Computed values

DFT (r2SCAN) predicts that ErFeZn₂ (space group No. 1) (remark: 4f levels left out) has a theoretical band gap of 0.00 eV.

DFT (r2SCAN) gives CuOSr (space group No. 187) a theoretical band gap of 0.00 eV.

DFT (r2SCAN) gives Ca₃Sc (space group No. 57) a theoretical band gap of 0.00 eV.

r²SCAN+rVV10 predicts that As₂Mn₅Pt (space group No. 115) has a theoretical band gap of 0.00 eV.